NbRu3Al2 in P-3m1; r2SCAN (remark: without LO-TO splitting); highest zone-center phonon frequency 329 cm⁻¹
D022-TiGa3 in I4/mmm, -0.5% biaxial strain in the (001) plane; rev-vdW-DF2; density of states within about 0.2 eV of the Fermi level 0.356 states/eV per atom; mean Fermi velocity 5.600 10⁵ m/s; energy relative to the unstrained cell 0.696 meV/atom; mean in-plane stress, positive in tension -1.281 GPa
KYTe2 in R-3m; r2SCAN; hole mass (harmonic mean over directions) 0.355 m_e
Ge2Si in I41/amd, ε_biax = +3% in the (001) plane; GFN1-xTB (tight binding); energy relative to the unstrained cell 13.56 meV/atom; mean in-plane stress, positive in tension 2.960 GPa